Computed values

Compound; Space group; System; Theory; Volume [A^3/atom]
TlRbF2; Amm2; (1,1) superlattice; rev-vdW-DF2; 22.8
KBaP; F-43m; -; AFQMC; 36.4